Computed values

Compound & Case & Theory & Remark & Result \\
\hline
InGaZnO$_{4}$ in a low-density amorphous state at 5.24 g/cm³ & In atom (with a share of the trapped electrons; neighbours O at 2.10, 2.12 and 2.15 Å; nearest metal Ga at 2.60 Å; 4.62 Å from the defect) at interstitial H (charge -1; as a hydroxyl; nearest metals Ga at 2.5 Å, In at 2.6 Å, In at 2.8 Å, In at 2.8 Å and In at 3.1 Å) & LAK ΔSCF on r2SCAN geometries & not checked against measurements; a learned potential made the glass; metals trap two of the electrons, and in HSE06 such forms are almost never as stable as charge +1; without the cell's charged background, about 0.2 eV higher per unit of positive charge & ΔE$_{B}$(In 3d) with respect to the pristine-film In average -0.14 eV \\
amorphous In-Ga-Zn oxide (In:Ga:Zn = 3:1:2) & In atom (neighbours O at 2.18, 2.18, 2.23, 2.25, 2.25 and 2.32 Å; nearest metal Ga at 3.05 Å; 2.59 Å from the defect) at interstitial H (charge +1; as a hydroxyl; nearest metals In at 2.6 Å, In at 2.6 Å, In at 2.7 Å, In at 3.1 Å and In at 3.3 Å) & r2SCAN ΔSCF & not checked against measurements; a learned potential made the glass; without the cell's charged background, about 0.2 eV higher per unit of positive charge & ΔE$_{B}$(In 3d) with respect to the pristine-film In average 0.37 eV \\
bixbyite indium oxide & $\mathrm{O_{i}}$–$\mathrm{O_{i}}$, charge -2, atom: In with 7 O at 2.14 to 2.27 Å, 2.1 Å from the defect & HSE06 ΔSCF on r2SCAN geometries & such values missed their lab check, which had only other elements & In 3d core-level shift relative to the same site in the perfect crystal -0.44 eV; ΔE$_{B}$(In 3d) relative to the perfect-crystal In site average -0.43 eV \\
amorphous In-Ga oxide (In:Ga = 3:1) & metal with a share of the trapped electrons at an O vacancy (charge 0) & r2SCAN ΔSCF & not checked against measurements; a learned potential made the glass; some sites may ionize in a larger cell; some sites aren't minima in HSE06; some sites include a lasting rearrangement of the glass & In 3d BE shift vs. the defect-free film's In mean (average of the 5 sites with 5 O as bonded neighbors) -0.29 eV \\